DFT results

We ran PBE on the ordered Mg₀.₅Zn₀.₅O(112̄0) surface in R3m, #160 (6.5 Å film) and found that its average nearest-neighbour interatomic distance is 1.922 Å, its slab thickness between the outermost nuclei is 4.948 Å and its min. internuclear distance is 1.871 Å.
We ran PBEsol on the WC-type niobium nitride(112̄0) surface (5.9 Å film) and found that its average nearest-neighbour interatomic distance is 2.102 Å, its slab thickness between the outermost nuclei is 4.199 Å and its min. internuclear distance is 2.042 Å.
We ran PBEsol on the ordered In₀.₅Ga₀.₅P(100) surface in Pmn2₁, #31 (6.0 Å film) and found that its average nearest-neighbour interatomic distance is 2.378 Å, its slab thickness between the outermost nuclei is 4.547 Å and its min. internuclear distance is 2.303 Å.
When the ordered Ga₀.₆Al₀.₄P(112̄0) surface in R3m, #160 (7.8 Å film) is calculated with PBE, the average nearest-neighbour interatomic distance is 2.354 Å, the slab thickness between the outermost nuclei is 6.277 Å and the min. internuclear distance is 2.342 Å.
We ran r2SCAN on the beta-antimony tetroxide(001) surface in C2/c, #15 (11.7 Å film) and found that its average nearest-neighbour interatomic distance is 1.999 Å, its slab thickness between the outermost nuclei is 10.89 Å and its min. internuclear distance is 1.946 Å.
When the (001) surface of MgC₂ (magnesium acetylide) in I4/mmm, #139 (5.6 Å film) is calculated with PBE, the average nearest-neighbour interatomic distance is 1.577 Å, the slab thickness between the outermost nuclei is 4.084 Å and the min. internuclear distance is 1.266 Å.
When the CoNiSi₄(100) surface in P4/nmm, #129 (5.6 Å film) is calculated with PBEsol, the average nearest-neighbour interatomic distance is 2.294 Å, the slab thickness between the outermost nuclei is 3.922 Å and the min. internuclear distance is 2.267 Å.
When the TaReS₂Te₂(110) surface in Imm2, #44 (5.1 Å film) is calculated with PBEsol, the average nearest-neighbour interatomic distance is 2.455 Å, the slab thickness between the outermost nuclei is 4.496 Å and the min. internuclear distance is 2.305 Å.
When the ordered Sc₀.₅In₀.₅N(112̄0) surface in R3̄m, #166 (8.1 Å film) is calculated with PBEsol, the average nearest-neighbour interatomic distance is 2.177 Å, the slab thickness between the outermost nuclei is 6.529 Å and the min. internuclear distance is 2.062 Å.
We ran r2SCAN on the (010) surface of Au₂O₃ (gold(III) oxide) in Fdd2, #43 (6.4 Å film) and found that its average nearest-neighbour interatomic distance is 1.971 Å, its slab thickness between the outermost nuclei is 5.209 Å and its min. internuclear distance is 1.945 Å.
When the (001) surface of FeCo4 in C2/m (5.3 Å film) is calculated with PBEsol, the average nearest-neighbour interatomic distance is 2.380 Å, the slab thickness between the outermost nuclei is 3.990 Å and the min. internuclear distance is 2.369 Å.
When the CuAs₂(100) surface in Pnnm, #58 (4.7 Å film) is calculated with PBE, the average nearest-neighbour interatomic distance is 2.352 Å, the slab thickness between the outermost nuclei is 4.172 Å and the min. internuclear distance is 2.350 Å.